Simulation summary

- NbO2 (P21/c), (100) surface: r²SCAN surface energy γ 1.2 J/m2
- LiRh4In5 (Cmmm), (110) surface: r2SCAN+rVV10 surface energy γ 1.3 J/m2